Simulation summary

monoclinic Zr$_{2}$FeS$_{4}$ (Cm), at 600 K / r2SCAN / phononic part of the thermal conductivity for heat flow along the crystallographic a axis: 4.2 W/(m·K) / lattice thermal conductivity along the b axis: 6.8 W/(m·K) / κ$_{ph}$ ∥ c: 5.3 W/(m·K)
Nd2Be2SiO7 (P-421m) / r2SCAN / O c-axis RMS displacement at 298 K: 0.070 Å / root-mean-square displacement of oxygen perpendicular to the c axis at 298 K: 0.073 Å
tetragonal HgLi$_{2}$GeSe$_{4}$ (I$\bar{4}$2m) / r2SCAN+rVV10 / F$_{vib}$(50 K): 34 meV/atom / F$_{vib}$(100 K): 28 meV/atom / F$_{vib}$(200 K): 6 meV/atom / F$_{vib}$(298 K): -26 meV/atom / F$_{vib}$(600 K): -166 meV/atom / F$_{vib}$(1000 K): -411 meV/atom
AgAlSe2 (P-4m2) / r2SCAN and r2SCAN+rVV10 / static k value: 8.3
orthorhombic Ti$_{2}$Zr$_{3}$Pb$_{5}$O$_{15}$ (Cmm2) / r2SCAN / maximum electronic contribution to the Pockels coefficient: 1.50 pm/V
tetragonal GaBiO$_{3}$ (P4mm), p-type conduction / HSE06 with spin–orbit coupling / S at carrier concentration 1e+18 cm⁻³ and T = 900 K: 705 μV K⁻¹ / S at carrier concentration 1e+19 cm⁻³ and T = 900 K: 507 μV K⁻¹ / S at carrier concentration 1e+20 cm⁻³ and T = 900 K: 312 μV K⁻¹ / S at carrier concentration 1e+21 cm⁻³ and T = 900 K: 139 μV K⁻¹
orthorhombic SrBa$_{2}$S$_{3}$ (Immm), p-type conduction / HSE06 with spin–orbit coupling / S at carrier concentration 1e+18 cm⁻³ and T = 300 K: 569 μV K⁻¹ / S at carrier concentration 1e+19 cm⁻³ and T = 300 K: 373 μV K⁻¹ / S at carrier concentration 1e+20 cm⁻³ and T = 300 K: 196 μV K⁻¹ / S at carrier concentration 1e+21 cm⁻³ and T = 300 K: 104 μV K⁻¹
beta-GaO$_{2}$H, electron transport / HSE06 with spin–orbit coupling / S at carrier concentration 1e+18 cm⁻³ and T = 300 K: -347 μV K⁻¹ / S at carrier concentration 1e+19 cm⁻³ and T = 300 K: -162 μV K⁻¹ / S at carrier concentration 1e+20 cm⁻³ and T = 300 K: -45 μV K⁻¹
LiCaNiF6 (P-31c) / r2SCAN+U / F c-axis RMS displacement at 298 K: 0.122 Å / root-mean-square displacement of fluorine perpendicular to the c axis at 298 K: 0.113 Å
monoclinic Al(OH)$_{2}$Br·2H$_{2}$O (C2/c) / r2SCAN+rVV10 / bulk modulus of elasticity: 23 GPa
tetragonal InPdPt$_{2}$ (P4/mmm) / PBEsol with spin–orbit coupling / energy below which phonons contribute half of the electrical resistivity at 77 K: 11 meV
monoclinic MoO$_{3}$ (Pc) / r2SCAN (remark: signs depend on the cell's orientation) / piezoelectric modulus d$_{11}$: -68.5 pC/N / piezoelectric modulus d$_{12}$: -48.3 pC/N / piezoelectric modulus d$_{13}$: 104 pC/N / piezoelectric modulus d$_{15}$: 15.3 pC/N / piezoelectric modulus d$_{24}$: -48.9 pC/N / piezoelectric modulus d$_{26}$: -343 pC/N